DFT-HSE06 run on (11-20) As1 Cu1 Ge1 Se1 surface (R3m), 7.9 Å film finished: calculated band gap = 0.9 eV
BEEF-vdW run on Cu9 In2 Zr1 (R-3m), V_In^0 center, 36-atom cell, from the pure elements (remark: doubtful: it includes the strain energy of another functional's geometry) finished: formation energy = 1.0 eV
DFT (LDA) run on CsLiPbSe2 (C2/m) finished: hole mass (harmonic mean over directions) = 1.541 m_e
HISS run on (110) Au1 In3 Ti4 surface (P4/mmm), 8.3 Å film finished: density of states within about 0.2 eV of the Fermi level = 0.612 states/eV per atom
DFT-HSE06 run on (001) Bi1 Cu1 O3 surface (P2_1/c), 4.2 Å film finished: mean distance to the nearest neighbour = 1.873 Å, distance between the film's outermost nuclei = 2.762 Å, shortest distance between two atoms = 1.784 Å
WC run on Br1 Cs1 O4 (I4_1/amd) finished: calculated band gap = 3.7 eV
HISS run on (10-11) Al4 Cu1 surface (R-3m), 9.7 Å film (remark: doubtful: it includes the strain energy of another functional's geometry) finished: surface energy = 1.0 J/m²
DFT-r2SCAN run on wurtzite BP (P63mc), (10-10) surface, 8.3 Å film finished: electron affinity = 4.4 eV
PBEsol0 run on CdHg3STe3 (Amm2), Zn substituting for Cd, 1 in 4 (remark: doubtful) finished: calculated widest gap near the Fermi level = 0.594 eV, calculated gap between filled and empty levels = 0.594 eV
DFT (LDA) run on Cu2 La1 Mg6 (P4/mmm) (remark: doubtful: the k-mesh, or the interpolation on it, may be too coarse) finished: density of states within about 0.4 eV of the Fermi level = 0.573 states/eV per atom
PBEsol+DMFT run on Cr1 Pd1 Pt2 (P4/mmm) finished: largest lasting moment of a d shell in the paramagnet = 3.520 μB, largest instantaneous moment of a d shell = 3.764 μB
DFT-HSE06 run on Cs1 Rb1 S2 (Imm2) finished: calculated band gap = 2.8 eV
DFT-PBEsol run on Ca5ZnIn4, (110) film, about 8 Å thick, with Al for the outermost In finished: work function = 3.4 eV
DFT (LDA) run on (100) Ba1 Ir1 Rh1 Sn2 surface (I-4m2), 4.4 Å film finished: density of states within about 0.2 eV of the Fermi level = 0.811 states/eV per atom
SevenNet-l3i5 (machine-learned potential) run on As2 La4 Se1 Si1 (P2/m), Bi_Si center, 1 in 4 finished: substitution energy = -1.0 eV
DFT-r2SCAN run on KCl3 (P-1), S substituting for Cl (4-fold site), 1 in 24 finished: substitution energy = 1.2 eV
DFT-PBEsol run on (010) Mo2 V3 W3 surface (Immm), 6.5 Å film finished: work function = 4.9 eV
MACE-MPA-0 (machine-learned potential) run on Al1 Ga1 Hg1 S3 Se1 (P1), H_i^0 center, 35-atom cell, from the pure elements finished: formation energy = 0.2 eV
MACE-MPA-0 (machine-learned potential) run on Ga1 In8 (I4/mmm) (remark: doubtful: it relaxed to a cell whose proportions differ from the given one's by over 8%) finished: elastic constant C44 = 6.62 GPa, highest zone-centre vibration of the computed cell = 91.78 cm⁻¹, Poisson's ratio (Hill average) = 0.437, longitudinal speed of sound in a polycrystal = 2.375 km/s, transverse speed of sound in a polycrystal = 0.793 km/s, elastic Debye temperature = 90.40 K
r2SCAN+D3(BJ) run on (111) Cu2 P1 surface (Fm-3m), 6.2 Å film finished: surface energy = 1.3 J/m²
DFT-HSE06 run on (001) Co5 Ni2 surface (C2/m), 10.8 Å film finished: magnetic moment = 1.6 μB per atom
HSEsol run on Cu3Au-type VPt3, Nb_Pt center, 1 in 24 finished: density of states within about 0.4 eV of the Fermi level = 0.443 states/eV per atom, spin polarisation near the Fermi level = 31.22 %, largest spin moment on one atom = 1.871 μB
DFT-HSE06 run on hexagonal zirconium(II) oxide, La_Zr center (6-fold site), 1 in 18 finished: density of states within about 0.4 eV of the Fermi level = 0.129 states/eV per atom
DFT-r2SCAN run on Bi1 Ca2 Mg1 Sb1 (Cmc2_1), V_Mg^0 center, 30-atom cell finished: mean outward shift of the defect site's first shell of neighbours = -0.022 Å, largest shift of a host atom = 0.304 Å